Computed values

monoclinic Cu2MnSnSSe3 (Cm)
functional: MACE-MPA-0 (machine-learned potential)
lowest optical phonon at the zone centre (negative if imaginary): 58.98 cm⁻¹

monoclinic AlB2As3 (Cm)
functional: GGA-PBEsol
remark: doubtful: it relaxed to a cell whose proportions differ from the given one's by over 8%
volume: 16.4 Å³/atom

rhombohedral Cd2Zn2S3Te (R3m), -3% biaxial strain in the (0001) plane, other dimensions held
functional: GGA-PBEsol
energy relative to the unstrained cell: 18.47 meV/atom
mean in-plane stress, positive in tension: -4.413 GPa

cubic antiperovskite Mg3NSb
functional: PBEsol+D3(BJ)
volume: 15.6 Å³/atom